Simulation summary

When an antimony-on-tellurium substitution (Sb_Te) in Ag2HgGeS2Te2 [Fmm2] (site fraction 1/8) is calculated with hybrid DFT (HSE06), the substitution energy is 0.94 eV.

We ran hybrid DFT (HSE06) on the (010) face of ordered In0.8Ga0.2As0.4Sb0.6 [Imm2] (thickness t = 8.9 Å) and found that its conduction band minimum below the vacuum level is 4.02 eV.

When an iron-on-platinum substitution (Fe_Pt) in a sheet of PtS2 (25% Fe doping) is calculated with DFT (r2SCAN), the thickness between the outermost atoms is 2.522 angstrom, the average of the 6 shortest interatomic distances from the doping site is 2.313 angstrom and the per-atom area change ΔA/A_0 is -2.622 %.

We ran SCAN on OsInO4 [P21/c] (remark: doubtful: it includes the strain energy of another functional's geometry) and found that its ΔH_f is -1.35 eV per atom.

When a (100)-cut slab of Ir3Co (~8 Å thick, outermost Co replaced by Ni) is calculated with DFT (r2SCAN), the magnetic moment is 0.60 μB/atom.

When the (100) face of CsKS [P4/nmm] (thickness t = 12.6 Å) is calculated with MVS, the conduction band minimum below the vacuum level is 0.47 eV.

When Ca2C3 [Pnnm] is calculated with DFT-PBEsol, the ΔH_f is -0.13 eV per atom.

We ran hybrid DFT (HSE06) on a nickel-on-germanium substitution (Ni_Ge) in Hf2Ge [I4/mcm] (site fraction 1/8) and found that its substitution energy is 1.98 eV.

When the (0001) face of Au2In3 [P63/mmc] (thickness t = 19.9 Å) is calculated with DFT (r2SCAN), the WF is 3.83 eV.

When the (001) face of ordered K0.5Li0.5CuCl2 [I222] (thickness t = 12.0 Å) is calculated with hybrid DFT (HSE06), the ionization energy is 6.33 eV.

We ran hybrid DFT (HSE06) on a (001)-cut slab of Au4Cu2Zn3 (slab thickness of about 12 Å, indexed in the ordered cell, Au atoms nearest the surface replaced with Pd) and found that its WF is 4.50 eV.

We ran hybrid DFT (HSE06) on the (0001) face of Ta4Mo3 [R-3m] (thickness t = 6.5 Å) (remark: doubtful: it includes the strain energy of another functional's geometry) and found that its surface energy per unit area is 3.25 J/m^2.